RbKMnO$_{2}$ (C2/c) was studied in PBE+U, where its magnetic moment equals 0.00 μB per atom.
Mn$_{2}$OS (P2$_{1}$/m) (-2.4% biaxial strain in the (100) plane) was studied in PBEsol, where its magnetic moment equals 0.00 μB per atom.
Within revPBE, Ca3MnReO7 (I4mm) (remark: doubtful) is found to have a magnetic moment of 0.27 μB per atom.
Within PBEsol, FePtNi$_{2}$ (Pmmm) (-0.8% biaxial strain in the (001) plane) is found to have a magnetic moment of 1.07 μB per atom.
Pt$_{4}$Co$_{2}$Ge$_{3}$ (Amm2) (+1% biaxial strain in the (001) plane) was studied in PBEsol, where its magnetic moment equals 0.17 μB per atom.
Ca$_{2}$CoSi$_{2}$O$_{7}$ (P-42$_{1}$m) was studied in r²SCAN, where its magnetic moment equals 0.00 μB per atom.
MnP-type iron arsenide (+1.2% shear strain between [001] and [100]) was studied in PBE, where its magnetic moment equals 0.00 μB per atom.
Within PBEsol, FePt$_{2}$Ni$_{9}$ (P4/mmm) is found to have a magnetic moment of 0.80 μB per atom.
Within WC, antiperovskite Co$_{3}$SnC (spins ferromagnetic) is found to have a magnetic moment of 0.29 μB per atom.
Ba$_{2}$MnHgS$_{4}$ (P4/mmm) (spins alternating (100) planes) was studied in HSE03, where its magnetic moment equals 0.00 μB per atom.
Mo$_{2}$V$_{2}$S$_{7}$Se (Pm) (-2% uniaxial strain along [001]) was studied in PBE+D3(BJ), where its magnetic moment equals 0.12 μB per atom.
KLaFeTaO$_{6}$ (P4mm) (on the lattice of KLaAlTaO6) was studied in PBEsol, where its magnetic moment equals 0.27 μB per atom.